Computed values

| Crystal | Case | Method | Remark | Energy change on moving the solute from its most stable bulk Cu site to the most stable segregation site (negative if bound) [eV] |
|---|---|---|---|---|
| Si at the Σ17 (410)[001] symmetric tilt grain boundary in fcc Cu | with 1.26 solute atoms per square nanometre | DFT (r2SCAN) | this method missed its lab check | -0.33 |